Computed values

Within DFT (PBEsol), tetragonal rutile vanadium dioxide is found to have a density of electronic states g(E) within roughly 0.2 eV on either side of the Fermi level of 0.503 states/eV per atom, a DOS spin polarization near E_F of 83.03 % and a maximum atom-resolved spin moment of 1.015 μB.

Within DFT-LDA, a neutral O vacancy (5-fold site) in KLiMnO2 (space group C2/m) (supercell of 30 atoms) is found to have an average displacement of first-nearest-neighbor atoms away from the defect site of 0.032 Å and a largest atomic shift in the host crystal of 0.157 Å.

A freestanding sheet of Hf2ZrSeS5 was studied in DFT (PBEsol), where its average in-plane Young's modulus of the sheet equals 76.28 N/m.

The (11-20) surface plane of ordered Mg0.5Zn0.5Te (space group R3m) (8.8 Å slab) was studied in MS2 (remark: doubtful: it includes the strain energy of another functional's geometry), where its γ_surf equals 0.32 J/m².

The (100) surface plane of RbNiFeAs2 (space group I-4m2) (3.8 Å slab) was studied in DFT (PBE) (remark: doubtful), where its γ_surf equals 0.83 J/m².

Hg substituting for In (site 3 of 3) in In3AlO6 (space group R3) (1 in 12) was studied in DFT (PBE), where its cell spin magnetic moment equals 1 μB and its maximum atom-resolved spin moment equals 0.117 μB.

zincblende Si0.5Ge0.5 was studied in HSE06@PBE, where its calculated bandgap energy equals 1.07 eV. Experimentally, Si0.5Ge0.5 (alloy, amorphous) has an optical gap of 1.45 eV (film, hydrogenated a-Si,Ge:H, about 50 at.% Ge, glow discharge, Tauc plot).

Within SevenNet-0 (machine-learned potential), ScTiN2 (space group P4/mmm) is found to have an average volume per atom of 10.5 Å³/atom.

TiVO4 (space group Cmmm) was studied in DFT (PBEsol), where its density of electronic states g(E) within roughly 0.2 eV on either side of the Fermi level equals 0.461 states/eV per atom, its DOS spin polarization near E_F equals 97.37 % and its maximum atom-resolved spin moment equals 0.735 μB.

The (11-20) surface plane of GaAlAsBi (space group R3m) (12.6 Å slab) was studied in DFT-LDA, where its mean nearest-neighbour (NN) spacing equals 2.507 Å, its vertical distance between the film's topmost and bottommost nuclei equals 11.71 Å and its shortest nearest-neighbor distance equals 2.423 Å.

Within PBE+D3, Al2Se2ClBr (space group Pmm2) (-1.2% biaxial strain in the (001) plane, indexed on the ordered cell) is found to have a calculated widest gap in the density of states around E_F of 1.000 eV and a calculated energy of the lowest unoccupied state relative to the highest occupied state of 1.000 eV.

Within DFT-LDA, LiCaMg3B3N6 (space group R-3m) (remark: doubtful: it includes the strain energy of another functional's geometry) is found to have an E_mix (ref. LiCa4B3N6 and LiMg4B3N6, both Im-3m) of -33.27 meV atom⁻¹.